Simulation summary

* LaNF2 [Immm]: r2SCANh heat of formation -3.08 eV per atom
* Al$_6$SiTe$_3$O$_{20}$ [Cmmm, #65]: DFT-r2SCAN V/N 9.4 Å³/atom